Computed values

| crystal | space group | system | lab value | functional | remark | result |
|---|---|---|---|---|---|---|
| Hf3VN4 | R-3m | under 1.5 GPa pressure | - | PBEsol | - | DOS near EF (about ±0.2 eV) 0.444 states/eV per atom |
| Ge3Si2C | Imm2 | +3% uniaxial strain along [001], other dimensions held | - | GFN1-xTB (tight binding) | - | DOS near EF (about ±0.2 eV) 0.033 states/eV per atom; strain energy Es 6.923 meV atom⁻¹; uniaxial tensile stress (negative in compression) 3.771 GPa |
| bcc Fe | Im-3m | - | shear modulus 83 GPa (bcc), Young's modulus 211 GPa (bcc), C11 237 GPa (bcc, 250 K) | r²SCAN | - | DOS near EF (about ±0.2 eV) 0.737 states/eV per atom; mean magnitude of the group velocity on the Fermi surface 4.465 10⁵ m/s; spin polarization around the Fermi energy -66.54 %; G_Hill 66.54 GPa; Young's modulus E in the Hill approximation 176.0 GPa; c11 215.7 GPa |
| Zr2PO | R-3m | at 7.5 GPa | - | PBEsol | - | DOS near EF (about ±0.2 eV) 0.531 states/eV per atom; mean magnitude of the group velocity on the Fermi surface 5.367 10⁵ m/s |
| Nb3Ta2C5 | Immm | in the Ta2Nb3N5 lattice | - | PBEsol | doubtful | DOS near EF (about ±0.2 eV) 0.315 states/eV per atom |
| AuCu3Sn4 | C2/m | -0.75% biaxial strain in the (001) plane | - | PBEsol | - | DOS near EF (about ±0.2 eV) 0.313 states/eV per atom; strain energy Es 1.138 meV atom⁻¹ |
| NbTaS2Se2 | P-6m2 | in the TaReS2Se2 lattice | - | PBEsol | - | DOS near EF (about ±0.2 eV) 0.840 states/eV per atom |
| TcN | Pm-3m | under 3 GPa pressure | - | PBEsol | - | DOS near EF (about ±0.2 eV) 0.631 states/eV per atom |
| fluorite-type CoSi2 | - | - | - | optB86b-vdW | - | DOS near EF (about ±0.2 eV) 0.346 states/eV per atom; mean magnitude of the group velocity on the Fermi surface 7.456 10⁵ m/s |
| SnPtAu2 | Fm-3m | - | - | LDA | - | DOS near EF (about ±0.2 eV) 0.446 states/eV per atom; mean magnitude of the group velocity on the Fermi surface 7.599 10⁵ m/s |
| CoIrSi2 | Pmn2_1 | - | - | WC | - | DOS near EF (about ±0.2 eV) 0.396 states/eV per atom |
| VTiCN | R3m | +1% uniaxial strain along [1-100] | - | PBEsol | - | DOS near EF (about ±0.2 eV) 0.417 states/eV per atom; mean magnitude of the group velocity on the Fermi surface 4.358 10⁵ m/s; strain energy Es 1.435 meV atom⁻¹; uniaxial tensile stress (negative in compression) 4.950 GPa |
| Ni2Na2CS | P4mm | - | - | PBE | - | DOS near EF (about ±0.2 eV) 0.439 states/eV per atom |
| Mo2GeSi3 | Amm2 | - | - | r²SCAN | doubtful | DOS near EF (about ±0.2 eV) 0.076 states/eV per atom |
| Sn2CuAu | P-6m2 | ε = -3% along [1-100], all other strain components zero | - | PBEsol | - | DOS near EF (about ±0.2 eV) 0.338 states/eV per atom; strain energy Es 8.467 meV atom⁻¹; uniaxial tensile stress (negative in compression) -4.226 GPa |
| 1T-PdTe2 | - | under 3 GPa pressure | PdTe2 (CdI2 type, P-3m1) at ambient pressure: melting point 740 °C | r²SCAN | - | DOS near EF (about ±0.2 eV) 0.459 states/eV per atom; mean magnitude of the group velocity on the Fermi surface 6.996 10⁵ m/s; melting point 1074 K |
| InTe | Fm-3m | - | - | PBE+D3 | - | DOS near EF (about ±0.2 eV) 0.487 states/eV per atom |
| AuScGe | P6_3mc | under 15 GPa pressure | - | TPSS | doubtful | DOS near EF (about ±0.2 eV) 0.228 states/eV per atom |
| NiPd2PtSi4 | Pm | (001) biaxial strain, ε = +0.75% | - | PBE | - | DOS near EF (about ±0.2 eV) 0.293 states/eV per atom; strain energy Es 1.041 meV atom⁻¹; mean in-plane normal stress in the tension-positive convention 1.603 GPa |
| HfN | Fm-3m | on the lattice of TiN | - | AM05 | - | DOS near EF (about ±0.2 eV) 0.240 states/eV per atom; mean magnitude of the group velocity on the Fermi surface 13.04 10⁵ m/s |
| NbTiS3Te | P3m1 | - | - | r²SCAN | - | DOS near EF (about ±0.2 eV) 0.618 states/eV per atom |
| IrCo2Si6 | P-3m1 | - | - | r²SCAN | - | DOS near EF (about ±0.2 eV) 0.285 states/eV per atom |
| VNbN2 | Pmm2 | (001) biaxial strain, ε = +0.75% | - | PBEsol | - | DOS near EF (about ±0.2 eV) 0.132 states/eV per atom; strain energy Es 2.506 meV atom⁻¹; mean in-plane normal stress in the tension-positive convention 5.571 GPa |
| WTaS4 | P-6m2 | - | - | r2SCAN+rVV10 | - | DOS near EF (about ±0.2 eV) 0.371 states/eV per atom |